Simulation summary

At the r2SCAN level, Ru2FeMo2Si (P-6m2) shows a highest magnetic moment on any atom of 3.00 μB, a spontaneous magnetization of 0.00 T, a Fermi-level spin polarization magnitude of 0.00 % and a magnetic energy difference ΔE = E_other − EFM (lowest-energy other order) of -87 meV per magnetic atom. At the r2SCAN level, InMnHf2 (P4/mmm) shows a K0 of 130 GPa.